DFT results

| Crystal | Symmetry | Case | Functional | Atomic volume [Å³ per atom] |
|---|---|---|---|---|
| GaAlBN3 | #156 | - | DFT-PBE | 9.5 |
| ordered Sn0.25Si0.75 | #156 | at p = 3 GPa | PET-OMat-S (machine-learned potential) | 23.0 |
| ordered In0.5Ga0.5Se0.75Te0.25 | #156 | - | SevenNet-0+D3(BJ) (machine-learned potential) | 28.4 |
| HfZr2Nb2N5 | #160 | - | PET-MAD-S 1.6 (machine-learned potential) | 11.5 |
| FePt2Ni | P4/mmm | +1.2% uniaxial strain along [001] | EAM (force field) | 12.7 |
| ordered Zr0.4Ti0.6N | #12 | (001) in-plane biaxial strain of -0.75% | DFT-PBE | 10.6 |
| MgCu2CrF7 | #74 | - | PBE+U | 13.1 |
| In2GaN3 | #6 | uniaxially strained by +2.4% along [010] | GFN1-xTB (tight binding) | 15.8 |